Within r2SCAN, rhombohedral AlBPN [R3m] (temperature: 300, grain: 20) is found to have a highest principal lattice thermal conductivity (LTC) at 300 K from an r2SCAN phonon BTE calculation of 235.31 W m⁻¹ K⁻¹, a directionally averaged lattice thermal conductivity κ_l at 300 K for a monoisotopic composition (Peierls–Boltzmann equation, r2SCAN) of 213.17 W m⁻¹ K⁻¹, a fractional four-phonon contribution to the inverse lifetime of heat-carrying phonons at 300 K from Boltzmann transport theory at the r2SCAN level of 2.3 %, a r2SCAN BTE mean free path Λ_50 at 50% thermal conductivity accumulation at 300 K of 188.4 nm, an a-axis lattice thermal conductivity at 300 K (r2SCAN, phonon BTE) of 235.31 W m⁻¹ K⁻¹ and a κ_ph(300 K) parallel to b from the Peierls–Boltzmann equation at the r²SCAN level of 235.31 W m⁻¹ K⁻¹.